Q: What does r²SCAN give for the Fe-Ni-Ga compound Fe8NiGa3 [C2] (far configuration) (remark: doubtful: the cells may differ in a second way, such as a distortion that only some of them made, so their differences needn't come from the stated change)?
A: The interaction energy of the pair (negative for attraction) is 0.031 eV.

Task: estimate the PBEsol result for Bi6As2SbS11 [P1] (closely spaced dopants) (remark: doubtful: the cells may differ in a second way, such as a distortion that only some of them made, so their differences needn't come from the stated change).
Answer: interaction energy of the pair (negative for attraction) -1.902 eV

Q: What does r²SCAN give for the Zr-Zn-Cu compound Zr8Zn7Cu [I4/mmm] (closely spaced dopants) (remark: doubtful)?
A: The interaction energy of the pair (negative for attraction) is 0.050 eV.

Task: estimate the SG4 result for Hf15B3C2N10 [Cm] (far pair) (remark: doubtful: it includes the strain energy of another functional's geometry).
Answer: interaction energy of the pair (negative for attraction) 0.006 eV

Task: estimate the r²SCAN result for In5Cu10B5As2S18 [P1] (far configuration).
Answer: interaction energy of the pair (negative for attraction) 0.034 eV

Task: estimate the HSE06 result for Nb8ReN9 (niobium rhenium nitride) [Cm] (intermediate defect pair) (remark: doubtful: it includes the strain energy of another functional's geometry).
Answer: interaction energy of the pair (negative for attraction) 0.755 eV

Q: What does r2SCAN+SOC give for the Ba-Cu-Pt compound Ba4CuPt7 [Cmm2] (closely spaced dopants) (remark: doubtful: it includes the strain energy of another functional's geometry)?
A: The interaction energy of the pair (negative for attraction) is 0.107 eV.

Task: estimate the r2SCAN+SOC result for the Au-Cu-Mo compound Au8Cu7Mo [Fmmm] (closely spaced dopants) (remark: doubtful: it includes the strain energy of another functional's geometry).
Answer: interaction energy of the pair (negative for attraction) -1.532 eV

Task: estimate the HSE12 result for HfIn7Bi8 [C2] (far pair) (remark: doubtful: it includes the strain energy of another functional's geometry).
Answer: interaction energy of the pair (negative for attraction) 0.553 eV

Task: estimate the PBEsol result for the Pt-In-Fe compound Pt4In7Fe [Amm2] (intermediate defect pair) (remark: doubtful).
Answer: interaction energy of the pair (negative for attraction) -0.112 eV

Task: estimate the r²SCAN result for Sn2Pb19S15Se6 [Cm] (far pair) (remark: doubtful: it includes the strain energy of another functional's geometry).
Answer: interaction energy of the pair (negative for attraction) -0.012 eV

Task: estimate the r2SCAN+SOC result for LaY5Ta2O14 (lanthanum yttrium tantalum oxide) [C2/m] (far configuration) (remark: doubtful: it includes the strain energy of another functional's geometry).
Answer: interaction energy of the pair (negative for attraction) -0.031 eV